According to DFT-LDA, the neutral point defect Pt_i in ordered PtS0.4Se1.6 (space group P-3m1) (45-atom cell, from the pure elements) (remark: doubtful: it includes the strain energy of another functional's geometry) has a formation energy of 1.47 eV.
At the rev-vdW-DF2 level, the neutral point defect V_Se (site 5 of 7) in W3MoSe7Te (space group Cm) (24-atom cell, from the pure elements) (remark: doubtful: it includes the strain energy of another functional's geometry) shows a formation energy of 3.50 eV.
According to DFT (PBEsol), a neutral O vacancy (site 5 of 8) in Al2TaVO8 (space group Cm) (36-atom cell, from the pure elements) has a formation energy of 4.59 eV.
At the DFT (PBEsol) level, the neutral point defect V_Sc in L12 ScPd3 (space group Pm-3m) (32-atom cell, Pd-rich) shows a formation energy of 1.87 eV.
At the DFT (PBE) level, a neutral N interstitial in WMoN2 (space group Imm2) (32-atom cell, from the pure elements) shows a formation energy of 3.59 eV.
According to WC, the neutral point defect V_Cu in KCu4S3 (space group P4/mmm) (32-atom cell, from the pure elements) (remark: doubtful: it includes the strain energy of another functional's geometry) has a formation energy of 0.46 eV.
According to PET-OMat-S (machine-learned potential), the neutral point defect C_Si (site 3 of 4) in ordered Sn0.2Si0.8C (space group R3m) (40-atom cell, from the pure elements) has a formation energy of 4.28 eV.
At the r2SCAN+D3(BJ) level, the neutral point defect V_O in spinel magnesium orthosilicate (56-atom cell, from the pure elements) shows a formation energy of 6.98 eV.
At the MACE-MPA-0 (machine-learned potential) level, the neutral point defect V_O in rutile germanium dioxide (24-atom cell, O-rich) shows a formation energy of 4.46 eV.
According to DFT (PBE), the neutral point defect V_S in spinel trinickel tetrasulfide (28-atom cell, S-rich) has a formation energy of 1.07 eV.
At the DFT (r2SCAN) level, the neutral point defect S_Mg (site 7 of 8) in magnesium sulfide (MgS) (space group P3m1) (64-atom cell, Mg-rich) shows a formation energy of 8.93 eV.
According to MACE-MPA-0+D3(BJ) (machine-learned potential), a neutral Zn vacancy (site 2 of 2) in CdZn2O3 (space group P3m1) (24-atom cell, from the pure elements) has a formation energy of 5.41 eV.
According to DFT-LDA, the neutral point defect O_i in mercury (Hg) (space group P6/mmm) (27-atom cell, from the pure elements) (remark: doubtful: it includes the strain energy of another functional's geometry) has a formation energy of -0.34 eV.
According to DFT (PBEsol), the neutral point defect F_i in wurtzite beryllium oxide (space group P63mc) (36-atom cell, Be-rich) has a formation energy of 3.96 eV.
At the rev-vdW-DF2 level, the neutral point defect V_Ga in nickel gallium sulfide (NiGa2S4) (space group C2/m) (28-atom cell, from the pure elements) (remark: doubtful) shows a formation energy of 2.32 eV.
According to DFT-LDA, the neutral point defect Si_Co (6-fold site) in Zr4Co7Si6 (space group Im-3m) (34-atom cell, from the pure elements) (remark: doubtful: it includes the strain energy of another functional's geometry) has a formation energy of 2.58 eV.
At the DFT-LDA level, a neutral Hf vacancy in HfTiSe4 (space group P-3m1) (24-atom cell, from the pure elements) (remark: doubtful: it includes the strain energy of another functional's geometry) shows a formation energy of 6.87 eV.
According to DFT (r2SCAN), the neutral point defect V_Al (site 4 of 4) in InAl2N3 (space group P3m1) (36-atom cell, from the pure elements) (remark: doubtful: it includes the strain energy of another functional's geometry) has a formation energy of 8.77 eV.
According to PET-MAD-S 1.6 (machine-learned potential), the neutral point defect V_B (site 1 of 3) in hP12-tungsten diboride (48-atom cell, B-rich) has a formation energy of 2.58 eV.
According to DFT (r2SCAN), the neutral point defect As_Al (site 3 of 6) in GaAl6As7 (space group Cm) (42-atom cell, from the pure elements) (remark: doubtful: it includes the strain energy of another functional's geometry) has a formation energy of 2.64 eV.
According to r2SCAN+rVV10, the neutral point defect V_N (next to 6 W) in W2MoN3 (space group P-6m2) (24-atom cell, from the pure elements) (remark: doubtful: it includes the strain energy of another functional's geometry) has a formation energy of 0.56 eV.
At the PET-OMat-S (machine-learned potential) level, the neutral point defect Ti_Zr in CrTiZrN3 (space group P3m1) (24-atom cell, from the pure elements) shows a formation energy of 0.01 eV.
According to DFT (PBEsol), the neutral point defect V_Ti in ordered Hf0.5Ti0.5O2 (space group I-4m2) (30-atom cell, from the pure elements) has a formation energy of 15.83 eV.
According to DFT (r2SCAN), a neutral P-on-As antisite in NbAsP (space group C2/m) (36-atom cell, from the pure elements) (remark: doubtful: it includes the strain energy of another functional's geometry) has a formation energy of -0.27 eV.
According to DFT (r2SCAN), a neutral Ta-on-W antisite in TaWN2 (space group Pmm2) (32-atom cell, from the pure elements) has a formation energy of -2.34 eV.
According to PBE+D3(BJ), a neutral Al vacancy (site 1 of 5) in InAl5P6 (space group P3m1) (48-atom cell, from the pure elements) (remark: doubtful: it includes the strain energy of another functional's geometry) has a formation energy of 4.63 eV.
According to DFT-LDA, the neutral point defect V_Te in ordered MgS0.5Te0.5 (space group P3m1) (36-atom cell, from the pure elements) (remark: doubtful: it includes the strain energy of another functional's geometry) has a formation energy of 2.86 eV.
At the PBEsol+D3(BJ) level, the neutral point defect V_Se in beta-gallium selenide (32-atom cell, Se-rich) (remark: doubtful: it includes the strain energy of another functional's geometry) shows a formation energy of 3.12 eV.
According to DFT (r2SCAN), a neutral N interstitial in InGa3Al2N6 (space group P3m1) (36-atom cell, from the pure elements) (remark: doubtful: it includes the strain energy of another functional's geometry) has a formation energy of 3.60 eV.
At the DFT-LDA level, a neutral Pb vacancy (site 3 of 3) in Pb3ZrTi2O9 (space group P4mm) (30-atom cell, from the pure elements) (remark: doubtful: it includes the strain energy of another functional's geometry) shows a formation energy of 5.27 eV.
At the vdW-DF-C09 level, the neutral point defect V_Se (site 2 of 2) in KAg3Se2 (space group C2/m) (36-atom cell, from the pure elements) (remark: doubtful: it includes the strain energy of another functional's geometry) shows a formation energy of 2.24 eV.
According to r2SCAN+rVV10, a neutral Se-on-Te antisite in Zn2SeTe (space group Cm) (under -1.5% of biaxial strain in the (11-20) plane, 32-atom cell, from the pure elements) (remark: doubtful: it includes the strain energy of another functional's geometry) has a formation energy of -0.77 eV.